First-principles data

## BaSrF4 [I41/amd]
DFT-r2SCAN results
number of 5p electrons per barium atom in filled states: 5.9
mean energy of the filled barium 5p states measured from the valence band edge: -8.04 eV
number of 2p electrons per fluorine atom in filled states: 5.8
mean energy of the filled fluorine 2p states measured from the valence band edge: -0.75 eV

## Sc4SnCSb [Cmcm]
DFT-r2SCAN results
number of 3d electrons per scandium atom in filled states: 1.8
barycentre of the filled part of the Sc 3d band referenced to the Fermi energy: -2.58 eV
number of 5s electrons per tin atom in filled states: 1.5
barycentre of the filled part of the Sn 5s band referenced to the Fermi energy: -7.89 eV
number of 5p electrons per tin atom in filled states: 3.5
barycentre of the filled part of the Sn 5p band referenced to the Fermi energy: -2.33 eV